1. the reaction CHCH2CHC* → CCH2CHC* + H* on Ir(211): rev-vdW-DF2 r(C···H) of the scissile bond in the transition structure 1.45 Å, TS imaginary mode frequency with a frozen slab (absolute value) 684 cm⁻¹, Bader charge on the adsorbate in the transition state (net) -0.58 e, zero-point vibrational energy correction to the forward reaction barrier -0.12 eV
2. gaseous Ni(SiH2Cl)(tmeda)Cl, tmeda: tetramethylethylenediamine: ωB97M-V//ωB97X-D3(BJ) ground-state multiplicity 1
3. gas-phase dissociative ionization e⁻ + W(OMe) → W + OCH3⁺ (rearranged) + 2 e⁻: B2GP-PLYP-D3(BJ)//ωB97X-D3(BJ) (remark: not checked against measurements; includes a large, rough spin-orbit shift; a ground state's spin is unsure) thermochemical threshold at 0 K 11.41 eV
4. gas-phase dissociation SnCl4(NHMe2) → SnCl3(NHMe2) + Cl: ωB97M-V//ωB97X-D3(BJ) (remark: not checked against measurements) BDE(0 K) 3.39 eV